First-principles data

[r2SCAN+rVV10] cubic TiN(100) deposited on tetragonal YPO4(110) (remark: this method failed a lab check: work of separation): ideal work of separation = 0.809 J/m²
[r2SCAN+rVV10] CuPd(110)/SrO-terminated SrTiO3(001) interface (remark: this method failed a lab check: a work of adhesion's change between two substrates): ideal work of separation = 1.01 J/m², Wad (capped at 2γ_metal) = 1.01 J/m², Young contact angle θY = 119 deg
[r2SCAN+rVV10] rock-salt NiO(100) deposited on tetragonal CsN3(112): ideal work of separation = 0.674 J/m², shortest interatomic distance across the interface = 2.09 Å, interfacial dipole = 2.02 eV
[r2SCAN+rVV10] tetragonal PdSe(100) deposited on cubic Ge(111): ideal work of separation = 1.78 J/m², shortest interatomic distance across the interface = 2.42 Å, interfacial dipole = 0.548 eV
[r2SCAN+rVV10] Pm-3m ThRh3(100) on I41/amd MoB(001): ideal work of separation = 4.81 J/m², shortest interatomic distance across the interface = 2.05 Å, contact potential = 0.158 eV
[r2SCAN+rVV10] trigonal CaMg2As2(0001) deposited on rhombohedral CdCl2(0001): ideal work of separation = 0.218 J/m², shortest interatomic distance across the interface = 3.06 Å, interfacial dipole = 0.0265 eV
[r2SCAN+rVV10] bcc Mo(110) deposited on tetragonal BaCu2O2(001) (remark: this method failed a lab check: work of separation): ideal work of separation = 1.91 J/m²
[r2SCAN+rVV10] bcc K(110) deposited on post-perovskite CaPtO3(110) (remark: this method failed a lab check: work of separation): ideal work of separation = 2.09 J/m²
[r2SCAN+rVV10] rhombohedral SrSn2As2(0001) deposited on cubic TiN(100), lattice match 2: ideal work of separation = 0.606 J/m², shortest interatomic distance across the interface = 2.96 Å, contact potential = 1.02 eV
[r2SCAN+rVV10] orthorhombic Ca3VN3(010) deposited on rocksaline MgMoN2(0001): ideal work of separation = 1.34 J/m², shortest interatomic distance across the interface = 2.17 Å, interfacial dipole = -1.63 eV
[r2SCAN+rVV10] cubic HfC(100) deposited on c-BN(100) (remark: this method failed a lab check: work of separation): ideal work of separation = 2.17 J/m²
[r2SCAN+rVV10] antiperovskite Ti3AlN(111) deposited on cubic LaB6(111): ideal work of separation = 3.92 J/m², shortest interatomic distance across the interface = 2.37 Å, contact potential = 0.748 eV